{"compound": "amorphous Ga-Zn oxide (Ga:Zn = 5:1)", "system": "O atom (bonded to 2 Ga and 1 Zn; 2.97 Å from the defect) at interstitial H (charge -1; as H on metal; nearest metals Ga at 1.6 Å, Ga at 2.1 Å, Ga at 2.5 Å, Ga at 3.0 Å and Ga at 3.7 Å)", "method": "r2SCAN", "remark": "not checked against measurements; a learned potential made the glass; usually not the lowest form at this charge; includes a lasting rearrangement of the glass; without the cell's charged background, about 0.2 eV higher per unit of positive charge; with the core hole its sign may differ", "initial-state O 1s binding energy relative to the average for oxygen in the defect-free film [eV]": -0.21, "O 1s binding energy shift without final-state effects, relative to the same atom in the absence of the defect [eV]": -0.13}